Calculated properties

- hydroxylated α-cristobalite SiO₂(101) (single silanols, 4.9 OH/nm²), band of the Si-O stretch of O bonded to Hf and Si (mixed with the Hf-O stretch of O bonded to Hf and Si; one mode per cell) at the reacting site after the step O-HfCl3* + H2O2 → O-HfCl2(OOH)* + HCl (earlier: HfCl4 binds at O-H and loses Cl as HCl), 1.6 nm² per periodic cell: PBEsol (remark: not checked against measurements; the product may have lower forms; rough, from few k-points) absolute IR intensity A per cell (E ∥ surface, both directions summed) 310 km/mol
- β-Si₃N₄(0001) with surface densities of 6.0 nm⁻² for NH₂ and 6.0 nm⁻² for NH, band of the C-C stretch of CH bonded to two C and Hf (mixed with the bend of CH bonded to two C and Hf; the 2nd highest in wavenumber of 3 such; 6 modes per cell) at the reacting site after the step N-H* + Hf(MeCp)2Me(OMe) → N-Hf(MeCp)2(OMe)* + CH4, 1.5 nm² per periodic cell: PBEsol (remark: not checked against measurements; the product may have lower forms) IR band intensity per simulation cell (electric field along the surface normal) 8.9 km/mol